Simulation summary

formula & symmetry & case & method & result & measured \\
\hline
trigonal Cd$_{7}$BeS$_{6}$Se$_{2}$ & No. 156 & +2% (11$\bar{2}$0) biaxial strain & DD-RSH-CAM & calculated E$_{g}$^dir 1.736 eV & - \\
tetragonal VNi$_{2}$Al & No. 123 & - & HISS & calculated E$_{g}$ 0.00 eV & VNi2Al (Heusler, Fm-3m): band gap 0 eV (a metal, no gap) \\